Simulation summary

CuAl (C2/m), F at a vacancy of Cu near Cu on Al's site, replacing one 4i Al atom whose nearest neighbor is Cu at 2.43 Å, cell with β = 125° by RPBE + defect scattering theory (remark: not checked against measurements; less reliable, as a host atom has left its site) -> average residual resistivity per at.% over crystal directions, dilute limit 18.7 μΩ cm per at.%
surface reaction Si3H8* + Cl* → SiH3SiH2SiH2* + HCl* on an Ni/Si-terminated NiSi(111) slab precovered with 6.9 Cl adatoms per nm², slab area 1.16 × 10⁻¹⁴ cm² per cell by harmonic transition-state theory on r2SCAN+rVV10//rev-vdW-DF2 (remark: the same calculation in rev-vdW-DF2 missed its lab check on clean surfaces' barriers; an adsorbed state may be short-lived; the layer rearranges into a higher form than its reference, and a lower one may exist; the surface itself rearranges) -> log10 of the forward rate coefficient in s⁻¹ per surface site at 200 °C, for unit coverages of the reactants 1.8, log10 of the forward rate coefficient in s⁻¹ per surface site at 300 °C, for unit coverages of the reactants 3.7, log10 of the forward rate coefficient in s⁻¹ per surface site at 400 °C, for unit coverages of the reactants 5.0
pristine TiN(100), surface Ti atom (bonded to 5 N, and to N of the adsorbate; 0.1 Å above the adsorbate-free surface's top heavy atom; one of 4 alike) beside the adsorbed product of the step Hf(NMe2)3* → Hf(NMe2)2* + NMe2* (earlier: Hf(NMe2)4 dissociates at its bond to NMe2), surface coverage 0.86 nm⁻² by PBEsol ΔSCF on r2SCAN+rVV10 geometries (remark: its lab check passed, but had no case like this; the program warned about the relaxation's electronic state; its calibration, in a metal, may not carry over; the product may have lower forms) -> Ti 2p3/2 BE (vs. E_F, one-point calibration to experiment) 454.85 eV
Mn at the (20-21)[1-210] symmetric tilt grain boundary of hcp Ru, Γ = 1/0.72 atoms/nm² by DFT (r2SCAN) (remark: this method missed its lab check) -> energy change on moving the solute from a substitutional site in bulk Ru to the most stable segregation site -0.41 eV
a-In–Ga–Zn–O with cation ratio In:Ga:Zn = 5:1:6, Zn atom (bonded to 5 O; 3.95 Å from the defect) at interstitial H (charge +1; as a hydroxyl; nearest metals Zn at 2.4 Å, Ga at 2.6 Å, Zn at 2.6 Å, Zn at 2.7 Å and In at 2.8 Å) by DFT (r2SCAN) (remark: such values missed their lab check; a learned potential made the glass; the sign means little, as η is near 1) -> ⁶⁷Zn quadrupolar coupling constant C_Q 14.7 MHz, η_Q 0.91
a-In-Ga-O (cation ratio In:Ga = 1:2), O atom (bonded to 1 In and 2 Ga; 3.76 Å from the defect) at an O vacancy (charge 0; the missing O was bonded to 1 In and 2 Ga; nearest metals Ga at 1.7 Å, In at 1.8 Å, Ga at 2.4 Å, Ga at 3.4 Å and Ga at 3.4 Å) by LAK on r2SCAN geometries (remark: such values missed their lab check; a learned potential made the glass; it may ionize in a larger cell) -> ¹⁷O quadrupole coupling constant (C_Q) 4.95 MHz
S2 W1 (P6_3/mmc), 2H polytype, pure shear stress on the (0001) plane in the [2-1-10] direction by r2SCAN+rVV10 -> strain normal to the shear plane at 8.8% shear strain 1.3 %, strain normal to the shear plane at 10.5% shear strain 1.7 %
B1 MgO, nitrogen–vacancy defect pair (NO–VO), charge +2, spin 1/2, about C2 symmetry, nucleus: Mg with 5 O at 2.08 to 2.13 Å and 1 N at 2.22 Å, 2.22 Å from the atom with the most spin, mean of 2 alike by PBEsol on HSE06 geometries (remark: the isotropic part lacks core polarization) -> isotropic HFCC of magnesium-25 2.38 MHz, ²⁵Mg axial hyperfine parameter b (A∥ = a + 2b) -0.17 MHz